Computed values

Crystal  Space group  System  Method  Remark  Result
(101)-oriented tetragonal CuIn₂AsSe₂ surface  I4̄m2, tetragonal  terminated by Cu over Se  r2SCAN+rVV10  -  E_vac − E_F 4.31 eV
hexagonal Yb₅Pb₃  P6₃/mcm, hexagonal  dilute S dopant  r²SCAN  it replaces Pb  E_sol at the solubility limit 1.48 eV; solute-induced volume change -15.0 Å³ per solute atom
monoclinic LaCuTeS  P2₁/c, monoclinic  H interstitial (Hᵢ), defect formation energy minimized over growth conditions  r2SCAN with HSE06 band edges  -  formation energy E_f of the defect with charge +1 for a Fermi level at the top of the valence band 1.35 eV; formation energy E_f of the defect with charge 0 for a Fermi level at the top of the valence band 1.73 eV; formation energy E_f of the defect with charge -1 for a Fermi level at the top of the valence band 2.35 eV
BaCaSbI  R-3m  -  r2SCAN+rVV10  -  E_exf per unit area 11.2 meV/Å²; exfoliation energy 33 meV/atom; monolayer ionization energy 5.76 eV
(001)-oriented tetragonal CaMg₃SiN₄ surface  I4₁/a, tetragonal  terminated by Ca over N, from the bulk band edges  HSE  -  conduction band minimum below the vacuum level 0.08 eV
low-temperature La₂WO₆  -  La-on-W antisite (La_W), 4a site at (0.04, 0.38, 0.13)  DD-RSH-CAM  -  (-1/-3) CTL above the VBM 2.78 eV; (-1/-3) CTL below the CBM 3.01 eV
(0001)-oriented hexagonal Mn₄GaAlC₂ surface  P6̄m2, hexagonal  terminated by Mn over C, Mn and Al  r²SCAN  -  E_vac − E_F 4.73 eV
(001)-oriented monoclinic AgMg₂InSe₄ surface  Cm, monoclinic  terminated by Ag over Se, from the bulk band edges  HSE  -  conduction band minimum below the vacuum level 3.90 eV